Calculated properties

We ran MS0 on In$_2$GaP$_2$As in No. 8 (remark: doubtful: it includes the strain energy of another functional's geometry) and found that its formation energy is -0.28 eV/atom. When CaPt$_2$AlGa in No. 129 is calculated with MS-B86bl, the formation energy is -0.97 eV/atom. When Si$_2$CGe in No. 12 is calculated with DFT-HSE06 (remark: doubtful: it includes the strain energy of another functional's geometry), the formation energy is 1.16 eV/atom. We ran SCAN+rVV10 on Sc2NbAs3 in I4/mmm (remark: doubtful: the cell isn't fully relaxed) and found that its formation energy is -1.11 eV/atom. We ran DFT-PBEsol on alpha-PbO2 in Pbcn and found that its formation energy is -0.91 eV/atom. In experiments on it, the formation enthalpy is -265.95 kJ/mol (α (columbite type)). When Nb$_{16}$AgAu in No. 12 is calculated with PET-MAD-S 1.6 (machine-learned potential), the formation energy is 0.01 eV/atom. We ran PBEsol+D3(BJ) on SrHg$_2$InBi in No. 12 (remark: doubtful: it includes the strain energy of another functional's geometry) and found that its formation energy is -0.37 eV/atom. When BaSrScHfO$_6$ in No. 216 is calculated with AM05 (remark: doubtful: it includes the strain energy of another functional's geometry), the formation energy is -3.27 eV/atom. We ran DFT-HSE06 on HfIrSi in No. 62 and found that its formation energy is -1.24 eV/atom. When Cu3BiSe4 in I-42m is calculated with DFT (LDA), the formation energy is -0.15 eV/atom. We ran RPA@PBEsol on Heusler Mn2VAl in Fm-3m (remark: doubtful: it includes the strain energy of another functional's geometry) and found that its formation energy is -0.30 eV/atom. When Hg$_4$S$_2$SeTe in No. 156 is calculated with PET-MAD-S 1.6 (machine-learned potential), the formation energy is -0.20 eV/atom.